Simulation summary

monoclinic VCrH (vanadium chromium hydride) [Cm, No. 8], (010) surface, 7.2 Å thick film by PBE (remark: doubtful) -> surface formation energy 2.66 J/m^2